According to GGA-PBEsol, a 6-atom Rh cluster on bare ZrN(100) (lowest form found, unreacted with the surface) (remark: the same calculation in r2SCAN+rVV10 missed its lab check) has a binding energy per atom relative to isolated adatoms (positive = bound) of 0.59 eV, an E_(N−1) + E_1 − E_N (adsorbed clusters and isolated adatom) of 0.43 eV, a formation energy per atom with respect to bulk metal of 0.85 eV, an E_b = (E_slab + n E_atom − E_cluster/slab)/n of 5.82 eV, a ΔE of fission into supported clusters of size 4 and 2 of 1.09 eV and a ΔE of fission into supported clusters of size 3 and 3 of 1.14 eV.

At the rev-vdW-DF2 level, a cluster of 3 Ag atoms on α-cristobalite SiO₂(101) with 4.9 surface F per nm² (lowest form found, unreacted with the surface) (remark: the same calculation in r2SCAN+rVV10 missed its lab check) shows a binding energy per atom relative to isolated adatoms (positive = bound) of 0.85 eV, an E_(N−1) + E_1 − E_N (adsorbed clusters and isolated adatom) of 0.81 eV, a formation energy per atom with respect to bulk metal of 1.76 eV and an E_b = (E_slab + n E_atom − E_cluster/slab)/n of 1.00 eV.

According to r2SCAN+rVV10, a supported Ta_6 cluster on bare MgO(100) (lowest form found, unreacted with the surface) (remark: this method missed its lab check) has a binding energy per atom relative to isolated adatoms (positive = bound) of 3.54 eV, an E_(N−1) + E_1 − E_N (adsorbed clusters and isolated adatom) of 4.27 eV, a formation energy per atom with respect to bulk metal of 2.81 eV, an E_b = (E_slab + n E_atom − E_cluster/slab)/n of 5.49 eV, a ΔE of fission into supported clusters of size 4 and 2 of 5.13 eV and a ΔE of fission into supported clusters of size 3 and 3 of 6.82 eV.

At the GGA-PBEsol level, a 2-atom Au cluster on hydroxylated α-Al2O3(0001), with 15.3 bridging OH per nm² (lowest form found, unreacted with the surface) (remark: the same calculation in r2SCAN+rVV10 missed its lab check) shows a binding energy per atom relative to isolated adatoms (positive = bound) of 1.22 eV, an E_(N−1) + E_1 − E_N (adsorbed clusters and isolated adatom) of 2.43 eV, a formation energy per atom with respect to bulk metal of 1.67 eV and an E_b = (E_slab + n E_atom − E_cluster/slab)/n of 2.07 eV.

At the r2SCAN+rVV10 level, Ni_6/ML-MoS₂ (ML = monolayer) (lowest form found, unreacted with the surface) (remark: this method missed its lab check) shows a binding energy per atom relative to isolated adatoms (positive = bound) of 0.14 eV, an E_(N−1) + E_1 − E_N (adsorbed clusters and isolated adatom) of 0.22 eV, a formation energy per atom with respect to bulk metal of 1.44 eV, an E_b = (E_slab + n E_atom − E_cluster/slab)/n of 3.41 eV, a ΔE of fission into supported clusters of size 4 and 2 of 0.38 eV and a ΔE of fission into supported clusters of size 3 and 3 of 0.31 eV.

At the GGA-PBEsol level, Sb 6-atom cluster supported on TiN(111) with a complete NH layer occupying the next layer of N sites (lowest form found, unreacted with the surface) (remark: the same calculation in r2SCAN+rVV10 missed its lab check; an idealized termination) shows a binding energy per atom relative to isolated adatoms (positive = bound) of 2.31 eV, an E_(N−1) + E_1 − E_N (adsorbed clusters and isolated adatom) of 2.68 eV, an E_b = (E_slab + n E_atom − E_cluster/slab)/n of 2.67 eV, a ΔE of fission into supported clusters of size 4 and 2 of 1.34 eV and a ΔE of fission into supported clusters of size 3 and 3 of 2.29 eV.

According to r2SCAN+rVV10, 2-atom Au cluster on clean W₂N(001) in the tetragonal β-Mo₂N structure type (lowest form found, unreacted with the surface) (remark: this method missed its lab check; the slab's magnetism may be an artefact; the surface is metastable, as it has a lower form) has a binding energy per atom relative to isolated adatoms (positive = bound) of -0.52 eV, an E_(N−1) + E_1 − E_N (adsorbed clusters and isolated adatom) of -1.04 eV, a formation energy per atom with respect to bulk metal of 0.11 eV and an E_b = (E_slab + n E_atom − E_cluster/slab)/n of 3.70 eV.

At the HSE06+D3(BJ)//r2SCAN+rVV10 level, supported Pt_2 cluster on bare β-phase Si₃N₄(0001) (lowest form found, unreacted with the surface) (remark: the same calculation in r2SCAN+rVV10 missed its lab check; the surface is metastable, as it has a lower form) shows a binding energy per atom relative to isolated adatoms (positive = bound) of 0.20 eV, an E_(N−1) + E_1 − E_N (adsorbed clusters and isolated adatom) of 0.41 eV and an E_b = (E_slab + n E_atom − E_cluster/slab)/n of 5.49 eV.

At the GGA-PBEsol level, adsorbed Rh cluster of size n = 3 on Si(111) whose top Si atoms each carry one H (lowest form found, including any reaction with the surface) (remark: the same calculation in r2SCAN+rVV10 missed its lab check; it reacts with the surface, and a lower structure may well be missing) shows a binding energy per atom relative to isolated adatoms (positive = bound) of 0.57 eV, a formation energy per atom with respect to bulk metal of 0.34 eV and an E_b = (E_slab + n E_atom − E_cluster/slab)/n of 6.33 eV.

According to rev-vdW-DF2, Ru6 adsorbed on single-layer 1T-PtSe₂ (lowest form found, unreacted with the surface) (remark: the same calculation in r2SCAN+rVV10 missed its lab check; rests on an intact structure that is metastable against reacting with the surface) has a binding energy per atom relative to isolated adatoms (positive = bound) of 1.24 eV, an E_(N−1) + E_1 − E_N (adsorbed clusters and isolated adatom) of 2.47 eV, a formation energy per atom with respect to bulk metal of 2.42 eV and an E_b = (E_slab + n E_atom − E_cluster/slab)/n of 4.74 eV.

According to r2SCAN+rVV10, a 4-atom Cu cluster on Ir(111) (lowest form found, unreacted with the surface) (remark: this method missed its lab check) has a binding energy per atom relative to isolated adatoms (positive = bound) of 0.23 eV, an E_(N−1) + E_1 − E_N (adsorbed clusters and isolated adatom) of 0.33 eV, a formation energy per atom with respect to bulk metal of 0.25 eV, an E_b = (E_slab + n E_atom − E_cluster/slab)/n of 3.89 eV and a ΔE of fission into supported clusters of size 2 and 2 of 0.61 eV.

According to r2SCAN+rVV10, Au ad-cluster of 5 atoms on Ta(110) (lowest form found, unreacted with the surface) (remark: this method missed its lab check) has a binding energy per atom relative to isolated adatoms (positive = bound) of -0.02 eV, an E_(N−1) + E_1 − E_N (adsorbed clusters and isolated adatom) of -0.01 eV, a formation energy per atom with respect to bulk metal of -0.92 eV, an E_b = (E_slab + n E_atom − E_cluster/slab)/n of 4.74 eV and a ΔE of fission into supported clusters of size 3 and 2 of 0.06 eV.

According to r2SCAN+rVV10, a 6-atom Al cluster on Pt(111) (lowest form found, unreacted with the surface) (remark: this method missed its lab check; rests on an intact structure that is metastable against reacting with the surface; the program warned about an electronic state) has a binding energy per atom relative to isolated adatoms (positive = bound) of -0.17 eV, an E_(N−1) + E_1 − E_N (adsorbed clusters and isolated adatom) of -0.29 eV, a formation energy per atom with respect to bulk metal of -1.37 eV, an E_b = (E_slab + n E_atom − E_cluster/slab)/n of 5.11 eV and a ΔE of fission into supported clusters of size 3 and 3 of -0.45 eV.

At the r2SCAN+rVV10 level, Ag_3 cluster on the clean Ta-terminated θ-TaN(0001) surface (lowest form found, unreacted with the surface) (remark: this method missed its lab check; the program warned about an electronic state; the slab's magnetism may be an artefact; a cluster changed between flat and heaped in this method; the heaped form may be barely stable, or a saddle) shows a binding energy per atom relative to isolated adatoms (positive = bound) of 0.01 eV, an E_(N−1) + E_1 − E_N (adsorbed clusters and isolated adatom) of 0.05 eV, a formation energy per atom with respect to bulk metal of -0.32 eV and an E_b = (E_slab + n E_atom − E_cluster/slab)/n of 3.49 eV.

At the rev-vdW-DF2 level, Mn_6/ML-WS₂ (ML = monolayer) (lowest form found, unreacted with the surface) (remark: the same calculation in r2SCAN+rVV10 missed its lab check) shows a binding energy per atom relative to isolated adatoms (positive = bound) of 1.36 eV, an E_(N−1) + E_1 − E_N (adsorbed clusters and isolated adatom) of 2.14 eV, an E_b = (E_slab + n E_atom − E_cluster/slab)/n of 1.99 eV and a ΔE of fission into supported clusters of size 3 and 3 of 2.53 eV.

According to r2SCAN+rVV10, In ad-cluster of 5 atoms on W(110) (lowest form found, unreacted with the surface) (remark: this method missed its lab check) has a binding energy per atom relative to isolated adatoms (positive = bound) of 0.24 eV, an E_(N−1) + E_1 − E_N (adsorbed clusters and isolated adatom) of 0.30 eV, an E_b = (E_slab + n E_atom − E_cluster/slab)/n of 3.58 eV and a ΔE of fission into supported clusters of size 3 and 2 of 0.48 eV.

At the rev-vdW-DF2 level, graphene-supported Re_6 cluster (lowest form found, unreacted with the surface) (remark: the same calculation in r2SCAN+rVV10 missed its lab check) shows a binding energy per atom relative to isolated adatoms (positive = bound) of 4.54 eV, an E_(N−1) + E_1 − E_N (adsorbed clusters and isolated adatom) of 6.39 eV, a formation energy per atom with respect to bulk metal of 3.35 eV, an E_b = (E_slab + n E_atom − E_cluster/slab)/n of 4.73 eV, a ΔE of fission into supported clusters of size 4 and 2 of 6.84 eV and a ΔE of fission into supported clusters of size 3 and 3 of 7.77 eV.

According to RPBE, Ni_2 cluster on the clean W-terminated WC(0001) surface (lowest form found, unreacted with the surface) (remark: the same calculation in r2SCAN+rVV10 missed its lab check) has a binding energy per atom relative to isolated adatoms (positive = bound) of 0.03 eV, an E_(N−1) + E_1 − E_N (adsorbed clusters and isolated adatom) of 0.07 eV, a formation energy per atom with respect to bulk metal of -0.01 eV and an E_b = (E_slab + n E_atom − E_cluster/slab)/n of 4.14 eV.

According to GGA-PBEsol, W_2 on clean monoclinic HfO₂(1̄11) (lowest form found, unreacted with the surface) (remark: the same calculation in r2SCAN+rVV10 missed its lab check; rests on an intact structure that is metastable against reacting with the surface) has a binding energy per atom relative to isolated adatoms (positive = bound) of 1.90 eV, an E_(N−1) + E_1 − E_N (adsorbed clusters and isolated adatom) of 3.81 eV, a formation energy per atom with respect to bulk metal of 4.43 eV and an E_b = (E_slab + n E_atom − E_cluster/slab)/n of 4.72 eV.

According to rev-vdW-DF2, a 2-atom Au cluster on bare GaN(10-10) (lowest form found, unreacted with the surface) (remark: the same calculation in r2SCAN+rVV10 missed its lab check) has a binding energy per atom relative to isolated adatoms (positive = bound) of 0.62 eV, an E_(N−1) + E_1 − E_N (adsorbed clusters and isolated adatom) of 1.25 eV, a formation energy per atom with respect to bulk metal of 0.75 eV and an E_b = (E_slab + n E_atom − E_cluster/slab)/n of 2.62 eV.

According to GGA-PBEsol, In ad-cluster of 5 atoms on Al(111) (lowest form found, unreacted with the surface) (remark: the same calculation in r2SCAN+rVV10 missed its lab check) has a binding energy per atom relative to isolated adatoms (positive = bound) of 0.23 eV, an E_b = (E_slab + n E_atom − E_cluster/slab)/n of 2.74 eV and a ΔE of fission into supported clusters of size 3 and 2 of 0.45 eV.

At the r2SCAN+rVV10 level, a 4-atom Cu cluster on monolayer 1T-SnS2 (lowest form found, unreacted with the surface) (remark: this method missed its lab check; rests on an intact structure that is metastable against reacting with the surface; the flat form isn't level) shows a binding energy per atom relative to isolated adatoms (positive = bound) of -0.34 eV, a formation energy per atom with respect to bulk metal of 1.31 eV, an E_b = (E_slab + n E_atom − E_cluster/slab)/n of 2.83 eV and a ΔE of fission into supported clusters of size 2 and 2 of -0.63 eV.

According to GGA-PBEsol, Ag ad-cluster of 2 atoms on Cu(111) (lowest form found, unreacted with the surface) (remark: the same calculation in r2SCAN+rVV10 missed its lab check) has a binding energy per atom relative to isolated adatoms (positive = bound) of 0.06 eV, an E_(N−1) + E_1 − E_N (adsorbed clusters and isolated adatom) of 0.12 eV, a formation energy per atom with respect to bulk metal of 0.40 eV and an E_b = (E_slab + n E_atom − E_cluster/slab)/n of 2.69 eV.

At the r2SCAN+rVV10 level, a supported Ir_3 cluster on bare AlN(101̄0) (lowest form found, unreacted with the surface) (remark: this method missed its lab check) shows a binding energy per atom relative to isolated adatoms (positive = bound) of 1.42 eV, an E_(N−1) + E_1 − E_N (adsorbed clusters and isolated adatom) of 2.24 eV, a formation energy per atom with respect to bulk metal of 2.31 eV and an E_b = (E_slab + n E_atom − E_cluster/slab)/n of 5.26 eV.